We ran r2SCAN+rVV10 on a freestanding (101)-oriented Hf$_{0.5}$Zr$_{0.5}$O$_{2}$ thin film 8 cation layers thick, cut from the ferroelectric orthorhombic Pca2_1 phase (polarization along c, alternating Hf and Zr planes, biaxially strained by +1.5%, passivated with 1 OH⁻ (positive face) and 1 H⁺ (negative face) per 38 Å² cell) (remark: not checked against measurements; sensitive to the arrangement of H; the k-mesh can miss a band edge) and found that its electron affinity from the bulk CBM at the positive polar surface is 2.99 eV and its electron affinity of the P− face measured from the bulk E$_{C}$ is 1.46 eV.